First-principles data

DFT (r2SCAN) predicts that Ni3Pd3Sc2 (#47) has a plasma frequency ω_p of 3.93 eV, an rms band velocity at the Fermi level of 3.19 ×10⁵ m/s, a ρ·λ of 13.1 ×10⁻¹⁶ Ω m², a minimum unscreened plasma frequency of 3.76 eV, a maximum plasma frequency of 4.05 eV and a ρ × λ (best axis) of 12.7 ×10⁻¹⁶ Ω m².
DFT (r2SCAN) gives Fe9Hf2Y (#166) a plasma frequency ω_p of 3.11 eV, an rms band velocity at the Fermi level of 3.45 ×10⁵ m/s, a ρ·λ of 19.2 ×10⁻¹⁶ Ω m², a minimum unscreened plasma frequency of 2.76 eV, a maximum plasma frequency of 3.28 eV and a ρ × λ (best axis) of 17.1 ×10⁻¹⁶ Ω m².
DFT (r2SCAN) gives Ir4La2NiP3 (#115) a plasma frequency ω_p of 2.24 eV, an rms band velocity at the Fermi level of 2.96 ×10⁵ m/s, a ρ·λ of 32.3 ×10⁻¹⁶ Ω m², a minimum unscreened plasma frequency of 1.48 eV, a maximum plasma frequency of 2.53 eV and a ρ × λ (best axis) of 26.2 ×10⁻¹⁶ Ω m².
DFT (r2SCAN) gives Au10BiLa (#47) a plasma frequency ω_p of 3.99 eV, an rms band velocity at the Fermi level of 5.85 ×10⁵ m/s, a ρ·λ of 19.6 ×10⁻¹⁶ Ω m², a minimum unscreened plasma frequency of 3.24 eV, a maximum plasma frequency of 5.04 eV and a ρ × λ (best axis) of 13.6 ×10⁻¹⁶ Ω m².
r2SCAN+rVV10 gives Ag2GeTe4 (#121) a plasma frequency ω_p of 2.70 eV, an rms band velocity at the Fermi level of 3.26 ×10⁵ m/s, a ρ·λ of 23.8 ×10⁻¹⁶ Ω m², a minimum unscreened plasma frequency of 2.60 eV, a maximum plasma frequency of 2.89 eV and a ρ × λ (best axis) of 23.3 ×10⁻¹⁶ Ω m².
DFT (r2SCAN) predicts that Hf4Ni3Pd (Pmm2) has a plasma frequency ω_p of 3.51 eV, an rms band velocity at the Fermi level of 3.68 ×10⁵ m/s, a ρ·λ of 15.7 ×10⁻¹⁶ Ω m², a minimum unscreened plasma frequency of 3.30 eV, a maximum plasma frequency of 3.88 eV and a ρ × λ (best axis) of 12.9 ×10⁻¹⁶ Ω m².
r2SCAN+rVV10 gives La4P3Se (#65) a plasma frequency ω_p of 3.40 eV, an rms band velocity at the Fermi level of 6.97 ×10⁵ m/s, a ρ·λ of 29.9 ×10⁻¹⁶ Ω m², a minimum unscreened plasma frequency of 3.34 eV, a maximum plasma frequency of 3.46 eV and a ρ × λ (best axis) of 29.0 ×10⁻¹⁶ Ω m².
DFT (r2SCAN) gives Ca2Cu2Ga (#71) a plasma frequency ω_p of 4.43 eV, an rms band velocity at the Fermi level of 6.15 ×10⁵ m/s, a ρ·λ of 16.7 ×10⁻¹⁶ Ω m², a minimum unscreened plasma frequency of 2.68 eV, a maximum plasma frequency of 5.81 eV and a ρ × λ (best axis) of 10.8 ×10⁻¹⁶ Ω m².
DFT (r2SCAN) gives BaNi6P2 (#123) a plasma frequency ω_p of 3.08 eV, an rms band velocity at the Fermi level of 2.46 ×10⁵ m/s, a ρ·λ of 15.6 ×10⁻¹⁶ Ω m², a minimum unscreened plasma frequency of 2.14 eV, a maximum plasma frequency of 3.46 eV and a ρ × λ (best axis) of 11.9 ×10⁻¹⁶ Ω m².
DFT (r2SCAN) gives CaPdGaSn (R3m) a plasma frequency ω_p of 4.96 eV, an rms band velocity at the Fermi level of 7.61 ×10⁵ m/s, a ρ·λ of 16.4 ×10⁻¹⁶ Ω m², a minimum unscreened plasma frequency of 4.00 eV, a maximum plasma frequency of 5.38 eV and a ρ × λ (best axis) of 14.3 ×10⁻¹⁶ Ω m².
DFT (r2SCAN) gives Ag4AlCa2Zn3 (#115) a plasma frequency ω_p of 5.67 eV, an rms band velocity at the Fermi level of 7.37 ×10⁵ m/s, a ρ·λ of 12.1 ×10⁻¹⁶ Ω m², a minimum unscreened plasma frequency of 4.69 eV, a maximum plasma frequency of 6.10 eV and a ρ × λ (best axis) of 10.3 ×10⁻¹⁶ Ω m².
DFT (r2SCAN) gives La2IrSn3 (Cm) a plasma frequency ω_p of 2.55 eV, an rms band velocity at the Fermi level of 3.00 ×10⁵ m/s, a ρ·λ of 24.7 ×10⁻¹⁶ Ω m², a minimum unscreened plasma frequency of 2.36 eV, a maximum plasma frequency of 2.83 eV and a ρ × λ (best axis) of 21.5 ×10⁻¹⁶ Ω m².